Formula & Symmetry & Method & Remark & Result \\
\hline
HgTe & P3221 & HSE06 + spin-orbit coupling & - & S_undoped(600 K) -498 μV K⁻¹; S_undoped(900 K) -354 μV K⁻¹ \\
monoclinic Zn2Sn2SbAs3 & C2, #5 & r2SCAN + spin-orbit coupling & The undoped crystal's own electrons and holes change the coefficient by 10 μV/K or more up to 10¹⁸ per cm³ at 300 K, up to 10¹⁹ at 600 K and up to 10¹⁹ at 900 K, and the second set's often at heavier doping and lower temperature too. Those values, of which some even have their sign reversed, hang on the gap, and on giving electrons and holes the same relaxation time. r2SCAN usually makes a gap too narrow. HSE06 gives these bands a gap of 0.46 eV & intrinsic Seebeck coefficient along the least conductive principal axis at 300 K -176 μV K⁻¹; intrinsic Seebeck coefficient along the least conductive principal axis at 600 K -125 μV K⁻¹; intrinsic Seebeck coefficient along the least conductive principal axis at 900 K -123 μV K⁻¹ \\
monoclinic BaPt2P3 & P21/c, #14 & HSE06 + spin-orbit coupling & - & intrinsic Seebeck coefficient along the least conductive principal axis at 300 K -101 μV K⁻¹; intrinsic Seebeck coefficient along the least conductive principal axis at 600 K -219 μV K⁻¹; intrinsic Seebeck coefficient along the least conductive principal axis at 900 K -201 μV K⁻¹ \\
orthorhombic MgTiN2 & Pnma, #62 & r2SCAN + spin-orbit coupling & The undoped crystal's own electrons and holes change the coefficient by 10 μV/K or more up to 10¹⁸ per cm³ at 900 K, and the second set's often at heavier doping and lower temperature too. Those values hang on the gap, and on giving electrons and holes the same relaxation time. r2SCAN usually makes a gap too narrow. HSE06 gives these bands a gap of 1.65 eV & S_undoped(600 K) 225 μV K⁻¹; S_undoped(900 K) 165 μV K⁻¹ \\